Calculated properties

tetragonal HfTiGa4Al6 intermetallic (space group I-42m) by HSE06 => cell volume per atom 17.5 Å³/atom
orthorhombic titanium niobium tungsten nitride TiNbW2N4 (space group Amm2) by HSE06 => electronic DOS in a window of about ±0.4 eV centered on the Fermi energy 0.222 states/eV per atom
monoclinic iron cobalt boride Fe5Co3B8 (space group Cm) by r2SCAN (remark: doubtful) => magnetic moment per atom 0.38 μ_B/atom
trigonal CaMgIn intermetallic (space group P31m), V_Mg×, 27-atom supercell by BEEF-vdW => electronic DOS in a window of about ±0.4 eV centered on the Fermi energy 0.637 states/eV per atom